Task: estimate the r2SCAN meta-GGA result for a Be-on-C substitution in 3C-SiC (+4 charge state, Be relaxes to an interstitial-like position next to the vacated site).
Answer: Be–Si distance (7th nearest Si among the neighbors of Be and of its original site) 4.03 angstrom and Be–Si stretching force constant for the 7th nearest Si among the neighbors of Be and of its initial site 1.1 eV/Å²